Computed values

Compound & System & Method & Remark & Result \\
\hline
[CH3][N]1[SiH]2[N]([CH3])[C]12[CH3] adsorbed on Ni/Si-terminated NiSi(010) (axes b < a < c) & - & rev-vdW-DF2 & a pose with a barely broken bond is lower; some starts fell apart, so it may be short-lived & nearest-neighbour Si_ads–Ni_surf distance 2.22 Å; nearest-neighbour N_ads–Si_surf distance 1.89 Å; nearest-neighbour C_ads–Si_surf distance 2.04 Å; d$_{max}$(C-N) within the adsorbate 1.57 Å; d$_{max}$(N-Si) within the adsorbate 1.93 Å; d_Si–H of the adsorbed species 1.50 Å \\
SiH$_3$SiH$_2$SiH$_2$ at Ni-terminated Ni$_2$Si(100) (δ phase, b < a < c axis convention) precovered by 2.9 PF$_3$ per nm² & cell cross-section 1.05 nm^2 & rev-vdW-DF2 & the layer rearranges into a higher form than its reference, and a lower one may exist; an adsorbate has partly split & nearest-neighbour Si_ads–Ni_surf distance 2.24 Å; nearest-neighbour distance from adsorbate Si to surface Si 2.78 Å; nearest-neighbour H_ads–Ni_surf distance 1.58 Å; d$_{max}$(Si-H) within the adsorbate 1.69 Å; r$_{max}$(Si–Si), adsorbate-internal bonds 2.82 Å \\